Simulation summary

Sb3GaPAs3 [Pmm2] was studied in LDA, where its formation energy per atom equals 0.02 eV/atom.

PdAuSn8 [C222, orthorhombic] (-1.5% isotropic strain within the (100) plane) was studied in r2SCAN, where its lattice constant a equals 6.615 Å, its unit-cell parameter b equals 11.66 Å, its cell parameter along the c axis equals 6.360 Å, its volumetric mass density equals 8.480 g cm⁻³, its average nearest-neighbor distance equals 2.811 Å and its distance from palladium to the closest atom in its first coordination shell equals 2.798 Å.

Within PET-OMat-S (machine-learned potential), WVCN [P2/m] is found to have a bulk modulus of 338 GPa.

ordered Ba0.5Sr0.5TiO3 [P4/mmm, tetragonal] was studied in PBE, where its electron band mass equals 0.60 m_0.

Within r2SCAN, CsCuVO4 [P31c, trigonal] is found to have a magnetic moment per atom of 0.14 μ_B/atom.

Within r2SCAN+D3(BJ), Mg3H4O5 [P-3m1, trigonal] (-2% axial strain in the [1-100] direction) is found to have a hole effective mass (harmonic mean over directions) of 1.293 m_0, an energy difference ΔE with respect to the unstrained lattice of 2.133 meV atom⁻¹ and an axial stress under uniaxial loading (tensile positive) of -3.843 GPa.

Within PBE+D3, rutile stannic oxide is found to have a hole effective mass (harmonic mean over directions) of 1.503 m_0.

Within PBEsol+U, RuFeSe4 [P2/m, monoclinic] is found to have a V/N of 17.3 A^3/atom.

Within HSE06, a free-standing 2D crystal of ordered W0.5Mo0.5O3 is found to have a theoretical minimum direct band gap of 3.488 eV.

Within SevenNet-l3i5 (machine-learned potential), MgCdZnSe3 [P3m1, trigonal] is found to have an elastic stiffness constant C44 of 14.63 GPa, a ν_VRH of 0.340, a longitudinal wave velocity of the polycrystalline aggregate of 3.927 km/s, a polycrystalline transverse sound velocity of 1.935 km/s and a θD from the mean sound velocity of 216.0 K.

K6Si2O7 [P21/c, monoclinic] was studied in HSE06+D3(BJ)-ATM, where its theoretical minimum direct band gap equals 5.254 eV.

Sn3S4Se2 [P-3m1, trigonal] was studied in PBE+D3(BJ), where its hole effective mass (harmonic mean over directions) equals 0.581 m_0.

TiNb2TaO8 [Pm, monoclinic] was studied in PBE, where its magnetic moment per atom equals 0.07 μ_B/atom.

Within LDA, NiAs-type manganese(II) selenide (+2% biaxial strain parallel to (0001), zero out-of-plane strain) is found to have a softest optical mode frequency at q = 0 (negative if unstable) of 95.50 1/cm.

Within PBEsol, WNiP2 [P-3m1] is found to have an electronic DOS in a window of about ±0.2 eV centered on the Fermi energy of 0.241 states/eV per atom.

ordered Ga0.75Al0.25P0.75As0.25 [Cm, monoclinic] (+3% axial strain in the [010] direction) was studied in GW (G0W0 from PBE), where its theoretical electronic band gap equals 1.78 eV.